Calculated properties

r2SCAN ΔSCF on r2SCAN+rVV10 geometries gives a surface Ti atom (bonded to 6 O; 1.4 Å below the adsorbate-free surface's top heavy atom) beside intact adsorbed Si(nPr)(OMe)3 on (001)-oriented anatase TiO2 after surface hydroxylation (4.7 × 10¹⁴ terminal OH groups/cm²) (adsorption density 0.78 nm⁻²) (remark: its lab check passed, but had no case like this; the real surface's full reconstruction is left out; less sure for a transition metal in a compound) a titanium 2p3/2 core-electron binding energy shift (ΔCEBE) from the same level in the substrate of -0.18 eV, a Ti 2p3/2 XPS shift due to initial-state effects, measured from the substrate's own peak of -0.46 eV and a final-state relaxation term in BE(Ti 2p3/2) − BE(substrate Ti 2p3/2) of 0.28 eV.